{"compound": "Ge₃Sn", "space_group": "Fm3̄m, No. 225", "method": "WC", "remark": "doubtful", "average Fermi velocity [10⁵ m/s]": 10.91}
{"compound": "L12 Pt3Ag", "space_group": "Pm-3m", "system": "+0.75% uniaxial strain along [111]", "method": "M11-L", "average Fermi velocity [10⁵ m/s]": 4.326}
{"compound": "AgCu", "space_group": "P4/mmm", "system": "-2% uniaxial strain along [100]", "method": "r²SCAN", "remark": "doubtful", "average Fermi velocity [10⁵ m/s]": 12.20}
{"compound": "Ni₂CuGa", "space_group": "P4/mmm, No. 123", "method": "TPSS", "remark": "doubtful", "average Fermi velocity [10⁵ m/s]": 3.914}
{"compound": "L12 PtCu₃", "system": "+3% uniaxial strain along [110]", "method": "r²SCAN", "remark": "doubtful", "average Fermi velocity [10⁵ m/s]": 5.780}
{"compound": "indium bismuthide", "space_group": "P6̄m2, No. 187", "method": "GGA-PBEsol", "average Fermi velocity [10⁵ m/s]": 9.772}
{"compound": "barium digermanide", "space_group": "P6/mmm, No. 191", "method": "r²SCAN", "remark": "doubtful", "average Fermi velocity [10⁵ m/s]": 5.304}
{"compound": "Ni₂AuZn", "space_group": "I4/mmm, No. 139", "system": "-0.75% biaxial strain in the (001) plane", "method": "GGA-PBEsol", "average Fermi velocity [10⁵ m/s]": 2.983, "energy relative to the unstrained structure [meV per atom]": 0.527, "average in-plane normal stress (+ tensile, − compressive) [GPa]": -0.722}
{"compound": "PtNi", "space_group": "Pmmn, No. 59", "method": "GGA-PBEsol", "remark": "doubtful", "average Fermi velocity [10⁵ m/s]": 2.535}
{"compound": "rock-salt LaS", "space_group": "Fm-3m", "method": "DFT-LDA", "remark": "doubtful", "average Fermi velocity [10⁵ m/s]": 7.212}
{"compound": "MgSc₂Fe", "space_group": "P4/mmm, No. 123", "system": "+1% biaxial strain in the (001) plane", "method": "AM05", "remark": "doubtful", "average Fermi velocity [10⁵ m/s]": 3.176}
{"compound": "Cu₃Mg", "space_group": "Pm3̄m, No. 221", "method": "r²SCAN-L", "remark": "doubtful", "average Fermi velocity [10⁵ m/s]": 10.40}
{"compound": "Ir₃Au", "space_group": "I4/mmm, No. 139", "method": "GGA-PBEsol", "remark": "doubtful", "average Fermi velocity [10⁵ m/s]": 3.920}
{"compound": "MoIr₂", "space_group": "P6/mmm, No. 191", "system": "on the lattice of MoNi2", "method": "WC", "remark": "doubtful", "average Fermi velocity [10⁵ m/s]": 6.726}
{"compound": "Ni₃Ga", "space_group": "I4/mmm, No. 139", "system": "+1.5% uniaxial strain along [110], other dimensions held", "method": "AM05", "average Fermi velocity [10⁵ m/s]": 1.808}
{"compound": "FeMn2Ni", "space_group": "P2/m", "system": "on the lattice of FePd2Ni", "method": "GGA-PBEsol", "average Fermi velocity [10⁵ m/s]": 1.773, "highest spin moment of any atom [μB]": 2.944}
{"compound": "Ba2CoAu", "space_group": "R3m", "method": "r²SCAN", "remark": "doubtful", "average Fermi velocity [10⁵ m/s]": 1.802}
{"compound": "Au2SnSb", "space_group": "P-6m2", "method": "HSE", "remark": "doubtful", "average Fermi velocity [10⁵ m/s]": 9.739}
{"compound": "PdAgGa2", "space_group": "P4/mmm", "method": "mBEEF", "remark": "doubtful", "average Fermi velocity [10⁵ m/s]": 9.571}
{"compound": "L12 VPd₃", "system": "+4.5% uniaxial strain along [001], other dimensions held", "method": "GGA-PBEsol", "remark": "doubtful", "average Fermi velocity [10⁵ m/s]": 2.079}
{"compound": "Cu₂AuSn", "space_group": "Cmmm, No. 65", "system": "on the lattice of Cu2InSn", "method": "r²SCAN", "remark": "doubtful", "average Fermi velocity [10⁵ m/s]": 8.788}
{"compound": "BaAu₂", "space_group": "P6/mmm, No. 191", "method": "PBEsol+SOC", "remark": "doubtful", "average Fermi velocity [10⁵ m/s]": 6.790}
{"compound": "NaCl-type plutonium monobismuthide", "method": "GGA-PBEsol", "average Fermi velocity [10⁵ m/s]": 0.684, "spin polarization ratio near the Fermi energy [%]": 96.52, "polycrystalline shear modulus in the Voigt-Reuss-Hill approximation [GPa]": 28.39, "E_Hill [GPa]": 73.28, "elastic tensor component C11 [GPa]": 164.2, "elastic tensor component C12 [GPa]": 5.46}
{"compound": "CrNi3", "space_group": "Pmmm", "system": "+1% biaxial strain in the (001) plane", "method": "GGA-PBEsol", "average Fermi velocity [10⁵ m/s]": 2.441, "highest spin moment of any atom [μB]": 0.000, "energy relative to the unstrained structure [meV per atom]": 2.753, "average in-plane normal stress (+ tensile, − compressive) [GPa]": 4.721}